SiNb<sub>2</sub>N<sub>3</sub> (space group P-3m1), (0001) in-plane biaxial strain of -2.4%
functional: DFT (PBEsol)
average DOS within approximately ±0.4 eV of the Fermi level: 0.303 states/eV per atom

Mo4S7Se (space group R3m)
functional: DFT (PBEsol)
average DOS within approximately ±0.4 eV of the Fermi level: 0.605 states/eV per atom

AuCaLaSi3 (space group Amm2), biaxial ε∥ = -1.5%, (001) plane
functional: DFT (LDA)
remark: doubtful
average DOS within approximately ±0.4 eV of the Fermi level: 0.444 states/eV per atom
total energy per atom referenced to zero strain: 4.421 meV/atom

CuZnO<sub>2</sub> (space group P4/nmm)
functional: revPBE
average DOS within approximately ±0.4 eV of the Fermi level: 0.296 states/eV per atom

Hf3Ta3BC5 (space group Cm)
functional: DFT (PBEsol)
average DOS within approximately ±0.4 eV of the Fermi level: 0.269 states/eV per atom

ordered Hf<sub>0.5</sub>Zr<sub>0.5</sub>MoN<sub>2</sub> (space group Cm)
functional: revPBE
average DOS within approximately ±0.4 eV of the Fermi level: 0.238 states/eV per atom

WSnS<sub>4</sub> (space group P2/m)
functional: DFT (PBE)
average DOS within approximately ±0.4 eV of the Fermi level: 0.348 states/eV per atom

Fe2CoPt (space group Amm2), +3% uniaxial strain along [001], other dimensions held
functional: DFT (PBE)
average DOS within approximately ±0.4 eV of the Fermi level: 1.021 states/eV per atom
spin polarization ratio near the Fermi energy: -57.97 %
max. atomic spin moment m<sub>s</sub>: 2.887 μ_B
total energy per atom referenced to zero strain: 7.600 meV/atom
σ (uniaxial, tension positive): 6.084 GPa

Mg10InPb (space group P-62m)
functional: LAK
average DOS within approximately ±0.4 eV of the Fermi level: 0.403 states/eV per atom

spinel CoNi<sub>2</sub>S<sub>4</sub>, biaxially strained by +2.4% in the (001) plane, cell otherwise fixed
functional: DFT (PBEsol)
average DOS within approximately ±0.4 eV of the Fermi level: 0.563 states/eV per atom
total energy per atom referenced to zero strain: 16.14 meV/atom
avg. in-plane stress (+ = tension): 7.065 GPa

RuCo2PtSi8 (space group R3m)
functional: LAK
average DOS within approximately ±0.4 eV of the Fermi level: 0.318 states/eV per atom

TiHf<sub>2</sub>NbO<sub>8</sub> (space group Pmmm), (100) in-plane biaxial strain of +1.2%
functional: DFT (PBEsol)
remark: doubtful
average DOS within approximately ±0.4 eV of the Fermi level: 0.274 states/eV per atom
spin polarization ratio near the Fermi energy: 22.33 %

Ti<sub>3</sub>MoS<sub>7</sub>Se (space group P3m1), [11-20] axis strained uniaxially by +3.6%
functional: WC
remark: doubtful
average DOS within approximately ±0.4 eV of the Fermi level: 0.337 states/eV per atom

HfW<sub>3</sub>C<sub>2</sub> (space group P6<sub>3</sub>/mmc), (0001) in-plane biaxial strain of -2%
functional: DFT (PBEsol)
average DOS within approximately ±0.4 eV of the Fermi level: 0.679 states/eV per atom
total energy per atom referenced to zero strain: 14.31 meV/atom
avg. in-plane stress (+ = tension): -9.189 GPa

ordered W<sub>0.25</sub>Mo<sub>0.75</sub>Se<sub>0.25</sub>Te<sub>1.75</sub> (space group Pm), (001) in-plane biaxial strain of +0.8%
functional: r2SCAN+D3(BJ)
average DOS within approximately ±0.4 eV of the Fermi level: 0.292 states/eV per atom
avg. in-plane stress (+ = tension): 1.116 GPa

delta-MoN (space group P6<sub>3</sub>mc), (0001) in-plane biaxial strain of -1.5%
functional: DFT (PBE)
average DOS within approximately ±0.4 eV of the Fermi level: 0.423 states/eV per atom
total energy per atom referenced to zero strain: 9.314 meV/atom
avg. in-plane stress (+ = tension): -9.489 GPa